Simulation summary

| formula | symmetry | system | method | remark | result |
|---|---|---|---|---|---|
| La2U2Se9 | Pmma, #51 | - | hybrid DFT (HSE06) | - | calculated bandgap 0.00 eV |
| Rb3Sc(BO3)2 | P-3m1 | - | DFT (r2SCAN) | - | r²SCAN energy gap without spin-orbit interaction 3.18 eV |
| Rb3NdHo2Te6 | C2/m, #12 | - | r2SCAN+rVV10 shifted to the HSE06 gap | - | refractive index n for 589 nm light polarised normal to (001) 2.57; refractive index n along [010] at λ = 589 nm 2.86; index of refraction for a-polarized light (589 nm) 2.86 |
| SrCdMn2F8 | Cmmm | - | r2SCAN+U | - | electron density-of-states effective mass 0.56 mₑ; effective density of states in the conduction band at 300 K 1.1e+19 cm⁻³; splitting between the lowest CB and the next like-spin CB 1.98 eV; hole effective mass m_h* 4.2 mₑ; hole density-of-states effective mass 9.8 mₑ; VB effective density of states at 300 K 7.7e+20 cm⁻³ |
| C21H12ClN3O | P-1, #2 | - | r2SCAN+rVV10 | - | energy separation between the two highest valence bands 0.12 eV |
| Y4BiS2 | Cmcm, #63 | - | r2SCAN+rVV10 | metallic, and in good metals electrons carry most of the heat | bulk modulus divided by modulus of rigidity 1.99; v_l 4.75 km s⁻¹; transverse sound velocity 2.60 km s⁻¹; average sound velocity 2.90 km s⁻¹; Debye temperature 295 K; minimum lattice thermal conductivity 0.65 W/m·K |
| ZrNiIr2 | P4/mmm, #123 | - | DFT (r2SCAN) | - | V_zz(Zr) -2.88 ×10²¹ V/m²; Zr-site field-gradient asymmetry parameter 0.00; abs(C_Q) for Zr 12.2 MHz; highest-frequency Zr NQR line 3.67 MHz; V_zz(Ni) 1.57 ×10²¹ V/m²; Ni-site field-gradient asymmetry parameter 0.00 |
| Zr5Pb3O | P63/mcm, #193 | - | DFT (r2SCAN) | metallic, and in good metals electrons carry most of the heat | bulk modulus divided by modulus of rigidity 2.44; v_l 4.32 km s⁻¹; transverse sound velocity 2.22 km s⁻¹; average sound velocity 2.49 km s⁻¹; Debye temperature 271 K; minimum lattice thermal conductivity 0.65 W/m·K |
| Zn13In | Fm-3c, #226 | - | DFT (r2SCAN) | - | absorptive part of the interband relative permittivity at 3 eV 15; absorptive part of the interband relative permittivity at 5 eV 2.2 |
| TiFeCoGa | F-43m, #216 | - | DFT (r2SCAN) | - | volume 11.9 Å^3/atom |
| Gd2Cu(SeO3)4 | P21/c | - | hybrid DFT (HSE06) | - | calculated E_g^dir 3.92 eV |
| InRh4Te8 | F-43m, #216 | - | r2SCAN+rVV10 | - | C11 68.2 GPa; C12 48.0 GPa; C44 11.0 GPa |
| MgInAlO4 | P4122, #91 | - | DFT (r2SCAN) | - | volume 10.8 Å^3/atom |
| GdIrGe2 | Immm, #71 | Gd-155 Moessbauer spectrometry | DFT (r2SCAN) | - | site-averaged isomer shift δ_IS (rel. to SmPd3 source) 0.57 mm/s |
| LaCuPb | P63/mmc, #194 | - | DFT (r2SCAN) | - | absorptive part of the interband relative permittivity at 3 eV 11; absorptive part of the interband relative permittivity at 5 eV 9.2 |
| Ba2CuWO6 | I4/mmm, #139 | - | DFT (r2SCAN) | - | average Bader charge of Ba 1.61 e; average Bader charge of Cu 1.25 e; average Bader charge of W 3.07 e; average Bader charge of O -1.26 e |